DFT results

TiBi2Sb (Cmc21), at the lattice parameters of HfBi2Sb | DFT-r2SCAN | mean nearest-neighbour (NN) spacing: 3.017 Å | mean distance between the titanium site and the 9 closest atoms: 3.084 Å
Sc3CuSiS7 (P63), +2.25% shear deformation between [1-100] and [11-20] | DFT-r2SCAN | mean nearest-neighbour (NN) spacing: 2.249 Å | shortest Cu–X distance (X in the first shell): 2.174 Å | longest Cu bond length in the first coordination shell: 2.181 Å
Pt5NiPdSi2 (I-4m2), ε_biax = +1% in the (001) plane, all other strains zero | DFT-r2SCAN | mean nearest-neighbour (NN) spacing: 2.443 Å | shortest Si–X distance (X in the first shell): 2.393 Å | longest Si bond length in the first coordination shell: 2.426 Å
ordered HgS0.25Se0.5Te0.25 (P-4m2), at the lattice parameters of Cd4SSe2Te | DFT-PBEsol | mean nearest-neighbour (NN) spacing: 2.628 Å | mean distance between the mercury site and the 4 closest atoms: 2.654 Å
Pb3SSe2 (P-3m1), ε_biax = +1.5% in the (0001) plane, all other strains zero | DFT-r2SCAN | mean nearest-neighbour (NN) spacing: 3.073 Å | shortest S–X distance (X in the first shell): 3.037 Å | longest S bond length in the first coordination shell: 3.037 Å
SnSb2Te4 (R-3m), +1.5% strain along the [1-100] axis, no transverse cell relaxation | r2SCAN+rVV10 | mean nearest-neighbour (NN) spacing: 3.067 Å | shortest Sb–X distance (X in the first shell): 3.010 Å | longest Sb bond length in the first coordination shell: 3.202 Å
ZrPdSi (Pnma), ε_biax = +4.5% in the (001) plane, all other strains zero | DFT-r2SCAN | mean nearest-neighbour (NN) spacing: 2.649 Å | shortest Zr–X distance (X in the first shell): 2.846 Å | longest Zr bond length in the first coordination shell: 3.607 Å
MnCo4Pd4 (I4/mmm), at the lattice parameters of MnCo4Ni4 | DFT-PBEsol | mean nearest-neighbour (NN) spacing: 2.370 Å | mean distance between the palladium site and the 12 closest atoms: 2.485 Å